Calculations on the etch step F2(g) → F (on a further Si) + F (on its neighbour Si), with the surface's Si-Si and Ge-Si parted (the first reaction of F2 near the Ge-Si back bond of (*Si)2(*SiH)GeH) on Si<sub>0.5</sub>Ge<sub>0.5</sub>(100)(2×1) with one H per dimer atom (reactant-state bonds at one Si centre: r(Si–Si) = 2.36/2.36/2.39 Å, r(Si–Ge) = 2.41 Å, cell area = 1.22 nm²) with r2SCAN+rVV10 (remark: not checked against measurements; one random arrangement of the alloy) yield a reaction energy from the separated reactants to the product of -5.34 eV.